Computed values

tetragonal Y5Mg4Cu (space group P4/mmm, tetragonal) | r2SCAN | volume: 26.2 Å³/atom
orthorhombic Sr3Ca4Bi4 (space group Immm, orthorhombic) | r2SCAN+rVV10 | field gradient Vzz (Ca): -1.62 ×10²¹ V/m² | field gradient's asymmetry (Ca): 0.31 | quadrupole coupling size (Ca): 1.60 MHz | highest NQR line (Ca): 0.340 MHz
AgMn(PO4)2 (space group C2/m) | HSE06 | calculated least direct gap: 1.77 eV
tetragonal Mg2Ir2Zn (space group P4/mbm, tetragonal) | r2SCAN | interband ε2 (3 eV): 13 | interband ε2 (5 eV): 8.1